SrIn2 [P63/mmc] | DFT (PBEsol) | formation energy from the elements -0.51 eV/atom